## YThPt2Ge4 (Immm)
r²SCAN results
root-mean-square Fermi velocity: 5.25 10⁵ m/s

## Fe₃Si (triiron silicide) (No. 225)
r²SCAN results
root-mean-square Fermi velocity: 4.95 10⁵ m/s
excess of the majority spin's squared plasma frequency over the minority's: 21.2 eV²